First-principles data

According to r²SCAN+rVV10, Y8C3N (R-3m) has an energy cost of exfoliation per unit area (ΔE_exf) of 119.6 meV/Å^2, an exfoliation energy of 441 meV atom⁻¹, a Fermi-level DOS of the isolated layer of 0.69 per eV per atom, a work function W of the 2D sheet of 3.82 eV and a net moment μ_net of the free-standing layer of 2.36 μB per formula unit.

At the r²SCAN+rVV10 with HSE06 band edges level, a Ge dopant on an As site in hexagonal LiBaAs (No. 187) shows a number of unpaired electrons in the +1 charge state of 2, a number of unpaired electrons in the 0 charge state of 1 and a number of unpaired electrons in the -1 charge state of 0.00.

According to r²SCAN with HSE06 band edges, Sn on Mg's site in Cu2MgSnS4 (I-42m) (remark: further charges may be stable) has a number of unpaired electrons in the +2 charge state of 0.00, a number of unpaired electrons in the +1 charge state of 1 and a number of unpaired electrons in the 0 charge state of 0.00.

At the r²SCAN with HSE06 band edges level, a Mn dopant on an In site in tetragonal InPS4 (No. 82) shows a number of unpaired electrons in the +1 charge state of 3, a number of unpaired electrons in the 0 charge state of 4 and a number of unpaired electrons in the -1 charge state of 5.

At the HSE06 level, As on Si's site next to Cl on C's site in 4H-SiC (P63mc) (remark: As_Si–Cl_C(+4) may not be converged) shows a (4+/3+) level relative to the valence band maximum of 0.21 eV and a (4+/3+) level's depth below the conduction band minimum of 2.93 eV.

At the r²SCAN+rVV10 level, monoclinic NiP2Se6 (No. 5) shows a layer thickness z_max − z_min from atomic coordinates of 3.20 Å, a layer strain upon isolation from the bulk of 0.0 %, a layer-to-layer distance in the crystal of 6.57 Å and a shortest interatomic distance between layers of 3.84 Å.

According to HSE06, a Li dopant on a Ca site in orthorhombic Sr2CaP2 (No. 72) has a (1+/1-) level relative to the valence band maximum of 0.52 eV and a (1+/1-) level's depth below the conduction band minimum of 1.44 eV.

At the r²SCAN+rVV10 with HSE06 band edges level, a Fe dopant on a Zn site in rhombohedral Cd4ZnSe5 (No. 160) shows a number of unpaired electrons in the +1 charge state of 5 and a number of unpaired electrons in the 0 charge state of 4.

According to r²SCAN+rVV10 with HSE06 band edges, interstitial Mg in Mg3ZnSe4 (P-43m) (in the growth that favours it most) has a defect formation energy at the valence band maximum (q = +2) of -1.95 eV and a defect formation energy at the valence band maximum (q = 0) of 3.68 eV.

According to r²SCAN with HSE06 band edges, a S-on-O antisite defect in monoclinic La3ONS2 (No. 12) has a number of unpaired electrons in the +1 charge state of 1 and a number of unpaired electrons in the 0 charge state of 0.00.

According to r²SCAN+rVV10 with HSE06 band edges, a Cd-on-Cs antisite defect in orthorhombic CsYCdSe3 (No. 63) has a (1+/1-) level relative to the valence band maximum of 1.54 eV and a (1+/1-) level's depth below the conduction band minimum of 1.60 eV.

According to HSE06, a Te dopant on an I site in tetragonal NdBi2O4I (No. 123) (remark: 4f levels left out) has a (3+/2+) level relative to the valence band maximum of 0.03 eV, a (3+/2+) level's depth below the conduction band minimum of 2.01 eV, a (2+/1+) level relative to the valence band maximum of 0.15 eV, a (2+/1+) level's depth below the conduction band minimum of 1.89 eV, a (1+/0) level relative to the valence band maximum of 0.59 eV and a (1+/0) level's depth below the conduction band minimum of 1.45 eV.